Within r²SCAN, the (110) facet of Mg$_{3}$HfPd$_{4}$ in P4/mmm, no. 123 (4.6 Å film) is found to have a DOS near E$_{F}$ (about ±0.2 eV) of 0.499 states/eV per atom.

Within vdW-DF3-opt2, the (10-11) facet of BaGa$_{3}$ in P6$_{3}$/mmc, no. 194 (14.5 Å film) is found to have a DOS near E$_{F}$ (about ±0.2 eV) of 0.640 states/eV per atom.

Within r²SCAN, TiCoGeSi in Pmn21 is found to have a DOS near E$_{F}$ (about ±0.2 eV) of 0.513 states/eV per atom.

Within PBEsol, the (100) facet of BaAu$_{4}$As$_{2}$ in C2/m, no. 12 (12.0 Å film) is found to have a DOS near E$_{F}$ (about ±0.2 eV) of 0.329 states/eV per atom.

Within vdW-DF3-opt1, V4N3 in I4/mmm is found to have a DOS near E$_{F}$ (about ±0.2 eV) of 0.619 states/eV per atom.

The (100) facet of UPS in P4/nmm, no. 129 (9.3 Å film) was studied in PBEsol+D4, where its DOS near E$_{F}$ (about ±0.2 eV) equals 1.781 states/eV per atom, its electron spin polarization in an energy window around E$_{F}$ equals 78.22 % and its maximum site-projected spin moment equals 1.925 μ_B.

Within HSE06, the (001) surface of YIrSn in Pnma (11.9 Å film) is found to have a DOS near E$_{F}$ (about ±0.2 eV) of 0.511 states/eV per atom.

Within N12, the (101) facet of NiGe$_{4}$ in P4/nbm, no. 125 (5.7 Å film) is found to have a DOS near E$_{F}$ (about ±0.2 eV) of 0.407 states/eV per atom.